Simulation summary

When F2 on free-standing graphene (coverage 0.77 per nm², reacted: split into 2 × F (on C), 1 F-F bond opened) is calculated with r2SCAN+rVV10 (remark: not checked against measurements; other products may be lower), the adsorption energy of the reacted state relative to the gas-phase molecule (negative if exothermic) is -2.03 eV. When TMSCl adsorbed on the clean Ru(0001) surface (coverage 0.99 per nm², reacted: split into SiC3H9 (on Ru) and Cl (on Ru), 1 Si-Cl bond opened) is calculated with rev-vdW-DF2 (remark: the same calculation in r2SCAN+rVV10 missed its lab check; other products may be lower), the adsorption energy of the reacted state relative to the gas-phase molecule (negative if exothermic) is -1.90 eV. We ran B2GP-PLYP-D3(BJ)//ωB97X-D3(BJ) on F atom loss from gaseous PbOF2 to form PbOF (remark: not checked against measurements) and found that its D_0 is 2.18 eV. When Co on Si's site in 3C-SiC (F-43m) (in its lowest form at each charge) is calculated with HSE06 (remark: the spin is unsure; not checked against measurements), the trap level Et − Ev (0/1-) is 1.31 eV, the pressure coefficient of the energy separation from the VBM up to the (0/-1) level is 16 meV/GPa and the pressure coefficient of the (0/-1) transition level relative to the conduction band, as depth below the CBM is -19 meV/GPa. We ran r2SCAN on Au substituting for Ga (Au_Ga) in ZnGaInO4 (P2/m) (Ga and Zn ordered in rows, charge 0) and found that its mean Bader charge per atom for 2 In atoms lying 3.6 Å from the defect center is 1.94 e, its Bader partial charge q on one zinc atom lying 3.7 Å from the defect center is 1.32 e, its Bader partial charge q on one oxygen atom lying 4.2 Å from the defect center is -1.31 e and its Bader partial charge q on one oxygen atom lying 4.3 Å from the defect center is -1.31 e. We ran G₀W₀@r2SCAN + r2SCAN relaxation energies on S substituting for Ge (S_Ge) in zinc blende Ge0.5Si0.5 (remark: not converged with the cell's size; not checked against measurements) and found that its trap level Et − Ev (2+/1+) is 0.41 eV and its trap level Et − Ev (1+/0) is 0.84 eV. When Cl atom loss from gaseous ZrCl3(O2CH) to form ZrCl2(O2CH) is calculated with B2GP-PLYP-D3(BJ)//ωB97X-D3(BJ) (remark: not checked against measurements), the D_0 is 4.75 eV. When Bi substituting for S (Bi_S) in 2H-MoS2 is calculated with HSE06, the nearest-neighbor Bi-Mo distance (charge state 0) is 2.81 angstrom, the bismuth displacement from the lattice site in the 0 charge state is 0.50 angstrom, the nearest-neighbor Bi-Mo distance (charge state -1) is 2.77 angstrom and the bismuth displacement from the lattice site in the -1 charge state is 0.40 angstrom.